According to MACE-MPA-0 (machine-learned potential), the (100) surface of Hf2GeSi3 (C2) (8.8 Å film) has a surface energy σ of 1.61 J/m2.
At the DFT (r2SCAN) level, orthorhombic TiNbGe4(010) surface (Amm2, #38) (3.7 Å film) (remark: doubtful: it includes the strain energy of another functional's geometry) shows a surface energy σ of 1.56 J/m2.
At the MACE-MPA-0 (machine-learned potential) level, 211 MAX phase Nb2AlC(10-10) surface (13.4 Å film) shows a surface energy σ of 2.57 J/m2.
As measured, Cu (Fm-3m) has a mean surface energy of 1.67 J/m². At the DFT (PBEsol) level, the (10-11) surface of hcp Cu (P63/mmc) (9.8 Å film) shows a surface energy σ of 2.07 J/m2.
At the PET-OMat-S+D3(BJ) (machine-learned potential) level, the (11-20) surface of LuY2Ni3Sb3 (P3m1) (6.7 Å film) shows a surface energy σ of 1.66 J/m2.
According to DFT (PBE), trigonal HfNbCrN3(11-20) surface (P3m1, #156) (4.8 Å film) (remark: doubtful) has a surface energy σ of 2.24 J/m2.
According to SevenNet-0 (machine-learned potential), tetragonal InTe(101) surface (I4/mcm, #140) (8.1 Å film) has a surface energy σ of 0.25 J/m2.
According to EAM (force field), the (11-20) surface of CoAgCu (P3m1) (5.3 Å film) (remark: not the ground state) has a surface energy σ of 1.42 J/m2.
At the RPBE level, tetragonal LaNiBN(001) surface (P4/nmm, #129) (7.5 Å film) (remark: doubtful: it includes the strain energy of another functional's geometry) shows a surface energy σ of 0.66 J/m2.
According to PET-OMAD-S (machine-learned potential), rhombohedral InGa2AlAs4(11-20) surface (R3m, #160) (6.2 Å film) has a surface energy σ of 0.63 J/m2.
At the DFT (PBE) level, orthorhombic Sn2SSe(100) surface (Pmn21, #31) (6.2 Å film) shows a surface energy σ of 0.36 J/m2.
According to DFT (r2SCAN), monoclinic GaInAlN3(100) surface (C2/m, #12) (22.5 Å film) (remark: doubtful: it includes the strain energy of another functional's geometry) has a surface energy σ of 2.32 J/m2.
According to DFT (PBE), the (100) surface of Zr2Au (I4/mmm) (6.6 Å film) has a surface energy σ of 1.63 J/m2.
According to PET-OMat-S (machine-learned potential), tetragonal Ca3BN3(110) surface (P4/mmm, #123) (5.1 Å film) has a surface energy σ of 0.57 J/m2.
According to DFT (PBE), trigonal Si3CGe2(11-20) surface (P3m1, #156) (5.4 Å film) (remark: doubtful: it includes the strain energy of another functional's geometry) has a surface energy σ of 0.67 J/m2.
According to vdW-DF-cx, the (001) surface of HfZr2N3 (Immm) (4.8 Å film) (remark: doubtful: it includes the strain energy of another functional's geometry) has a surface energy σ of 3.19 J/m2.